Calculated properties

r²SCAN predicts that hexagonal WMoNi$_{6}$ [P$\bar{6}$m2] has a density of states within about 0.4 eV of the Fermi level of 0.905 states/eV per atom. WC predicts that TiNiCo2Si2 [Pmc21] (1 + 1 superlattice) has a density of states within about 0.4 eV of the Fermi level of 0.757 states/eV per atom. PW91 gives orthorhombic InBAl$_{2}$Sb$_{2}$As$_{2}$ [Pmm2] a density of states within about 0.4 eV of the Fermi level of 0.067 states/eV per atom. WC gives orthorhombic MoGeSi [Cmmm] a density of states within about 0.4 eV of the Fermi level of 0.187 states/eV per atom.